Ag₂Br₆Cs₂Mg (R3̄m) | r2SCAN+rVV10 shifted to the HSE06 gap | onset of direct absorption at 1 per μm: 3.25 eV | calculated onset above band gap: 0.07 eV | onset of direct absorption at 10 per μm: 4.64 eV | direct absorption at 589 nm: 0.00 per μm | efficiency of an ideal solar cell 0.5 μm thick by direct absorption: 2.5 %